First-principles data

formula, space group, case, method, remark, result
zincblende BAs, -, "Si_B-Si_B, most stable configuration of each charge state", HSE06, the pair may not be bound; not checked against measurements, "change in formation energy at a hydrostatic volume change of -1.5% (charge +2, Fermi level at the valence band top) 390 meV; change in formation energy at a hydrostatic volume change of +1.5% (charge +2, Fermi level at the valence band top) -378 meV; change in formation energy at -2% biaxial strain in the (001) plane in the most favourable orientation (charge +2, Fermi level at the valence band top) 998 meV; change in formation energy at +2% biaxial strain in the (001) plane in the most favourable orientation (charge +2, Fermi level at the valence band top) -383 meV; change in formation energy at -1% strain under uniaxial stress along [110] in the most favourable orientation (charge +2, Fermi level at the valence band top) 320 meV; change in formation energy at +1% strain under uniaxial stress along [110] in the most favourable orientation (charge +2, Fermi level at the valence band top) -99 meV"
quartz-type GeO2, -, "Y_Ge-Al_Ge, most stable configuration of each charge state", HSE06, the pair may not be bound; not checked against measurements, "change in formation energy at a hydrostatic volume change of -1.5% (charge -2, Fermi level at the valence band top) 81 meV; change in formation energy at a hydrostatic volume change of +1.5% (charge -2, Fermi level at the valence band top) -91 meV; change in formation energy at -2% biaxial strain in the (001) plane (charge -2, Fermi level at the valence band top) 124 meV; change in formation energy at +2% biaxial strain in the (001) plane (charge -2, Fermi level at the valence band top) -237 meV; change in formation energy at -1% strain under uniaxial stress along [100] in the most favourable orientation (charge -2, Fermi level at the valence band top) 5 meV; change in formation energy at +1% strain under uniaxial stress along [100] in the most favourable orientation (charge -2, Fermi level at the valence band top) -65 meV"
diamond-cubic Ge, Fd-3m, "Ni on Ge's site, in its lowest form at each charge", HSE06, the spin is unsure, change in formation energy at a hydrostatic volume change of -1.5% (charge 0) -48 meV; change in formation energy at a hydrostatic volume change of +1.5% (charge 0) 43 meV; change in formation energy at -1% strain under uniaxial stress along [110] in the most favourable orientation (charge 0) -86 meV; change in formation energy at +1% strain under uniaxial stress along [110] in the most favourable orientation (charge 0) -6 meV
InP, -, "Sn_In-C_P, most stable configuration of each charge state", HSE06, -, change in formation energy at a hydrostatic volume change of -1.5% (charge 0) -156 meV; change in formation energy at a hydrostatic volume change of +1.5% (charge 0) 150 meV; change in formation energy at -2% biaxial strain in the (001) plane in the most favourable orientation (charge 0) -190 meV; change in formation energy at +2% biaxial strain in the (001) plane in the most favourable orientation (charge 0) 188 meV; change in formation energy at -1% strain under uniaxial stress along [110] in the most favourable orientation (charge 0) -49 meV; change in formation energy at +1% strain under uniaxial stress along [110] in the most favourable orientation (charge 0) 44 meV
monoclinic ZrO2, -, "V_O-Nb_Zr, most stable configuration of each charge state", HSE06, not checked against measurements, "change in formation energy at a hydrostatic volume change of -1.5% (charge +1, Fermi level at the valence band top) -107 meV; change in formation energy at a hydrostatic volume change of +1.5% (charge +1, Fermi level at the valence band top) 92 meV; change in formation energy at -2% biaxial strain in the (001) plane (charge +1, Fermi level at the valence band top) -290 meV; change in formation energy at +2% biaxial strain in the (001) plane (charge +1, Fermi level at the valence band top) 150 meV; change in formation energy at -1% strain under uniaxial stress along [100] (charge +1, Fermi level at the valence band top) -56 meV; change in formation energy at +1% strain under uniaxial stress along [100] (charge +1, Fermi level at the valence band top) 54 meV"
4H-SiC, P63mc, "P on Si's site next to interstitial N, in its lowest form at each charge", HSE06, not checked against measurements, change in formation energy at a hydrostatic volume change of -1.5% (charge 0) 175 meV; change in formation energy at a hydrostatic volume change of +1.5% (charge 0) -170 meV; change in formation energy at -2% biaxial strain in the (001) plane (charge 0) 676 meV; change in formation energy at +2% biaxial strain in the (001) plane (charge 0) -664 meV; change in formation energy at -1% strain under uniaxial stress along [100] in the most favourable orientation (charge 0) -38 meV; change in formation energy at +1% strain under uniaxial stress along [100] in the most favourable orientation (charge 0) -217 meV
CuAu-I ordered InGaAs2, P-4m2, "Sc on Ga's site, an ordered alloy, in its lowest form at each charge", HSE06, not checked against measurements, change in formation energy at a hydrostatic volume change of -1.5% (charge 0) 69 meV; change in formation energy at a hydrostatic volume change of +1.5% (charge 0) -67 meV; change in formation energy at -2% biaxial strain in the (001) plane (charge 0) 140 meV; change in formation energy at +2% biaxial strain in the (001) plane (charge 0) -150 meV; change in formation energy at -1% strain under uniaxial stress along [100] of the tetragonal cell (charge 0) 34 meV; change in formation energy at +1% strain under uniaxial stress along [100] of the tetragonal cell (charge 0) -37 meV
ZrSiO4, No. 141, "Y_Zr-N_O, most stable configuration of each charge state", HSE06, the supercell may bias an open shell's anisotropy; not checked against measurements, change in formation energy at a hydrostatic volume change of -1.5% (charge 0) 233 meV; change in formation energy at a hydrostatic volume change of +1.5% (charge 0) -229 meV; change in formation energy at -2% biaxial strain in the (001) plane (charge 0) 424 meV; change in formation energy at +2% biaxial strain in the (001) plane (charge 0) -368 meV; change in formation energy at -1% strain under uniaxial stress along [100] in the most favourable orientation (charge 0) 62 meV; change in formation energy at +1% strain under uniaxial stress along [100] in the most favourable orientation (charge 0) -129 meV
HfO2, Pca21, "C on O's site next to N on O's site, in its lowest form at each charge", HSE06, not checked against measurements, "change in formation energy at a hydrostatic volume change of -1.5% (charge +3, Fermi level at the valence band top) 147 meV; change in formation energy at a hydrostatic volume change of +1.5% (charge +3, Fermi level at the valence band top) -169 meV; change in formation energy at -2% biaxial strain in the (001) plane (charge +3, Fermi level at the valence band top) 201 meV; change in formation energy at +2% biaxial strain in the (001) plane (charge +3, Fermi level at the valence band top) -224 meV; change in formation energy at -1% strain under uniaxial stress along [100] (charge +3, Fermi level at the valence band top) 84 meV; change in formation energy at +1% strain under uniaxial stress along [100] (charge +3, Fermi level at the valence band top) -90 meV"
β-Ga2O3, C2/m, "Li on Ga's site next to Zn on Ga's site, in its lowest form at each charge", HSE06, not checked against measurements, "change in formation energy at a hydrostatic volume change of -1.5% (charge -1, Fermi level at the valence band top) 122 meV; change in formation energy at a hydrostatic volume change of +1.5% (charge -1, Fermi level at the valence band top) -131 meV; change in formation energy at -2% biaxial strain in the (001) plane (charge -1, Fermi level at the valence band top) 354 meV; change in formation energy at +2% biaxial strain in the (001) plane (charge -1, Fermi level at the valence band top) -537 meV; change in formation energy at -1% strain under uniaxial stress along [100] (charge -1, Fermi level at the valence band top) 118 meV; change in formation energy at +1% strain under uniaxial stress along [100] (charge -1, Fermi level at the valence band top) -121 meV"